DFT results

interstitial H in amorphous In-Ga-Sn-Zn oxide (In:Ga:Sn:Zn = 2:1:1:2) by HSE06 (relaxed in HSE06) (remark: a learned potential made the glass; not checked against measurements; the RPA puts such levels lower in energy; some of its traps are shallow in r2SCAN, and may ionise in a larger cell) -> spread (σ) between samples of the ε(+1/-1) level, each charge at its own most stable site 0.22 eV